First-principles data

| compound | symmetry | case | functional | result |
|---|---|---|---|---|
| Sc2SnTe | C2/m | - | HSE | calculated energy band gap 0.00 eV |
| Li2TlAsI6 | R-3 | - | r²SCAN | static relative permittivity 21.0 |
| Nb3C2 | R3m | - | GGA-PBEsol | mass density 7.872 g/cm^3; average nearest-neighbour interatomic distance 2.162 angstrom; a 3.134 angstrom; unit-cell parameter c 22.52 angstrom; avg. 1NN shell distance (Nb site) 2.199 angstrom |
| LiCaCoH6 | F-43m | +1% biaxial strain in the (110) plane | r²SCAN | lowest q = 0 optical phonon frequency ν_opt (minus sign if imaginary) 161.0 cm-1; average high-frequency dielectric constant 3.940; n∞ (orientational average) 1.985 |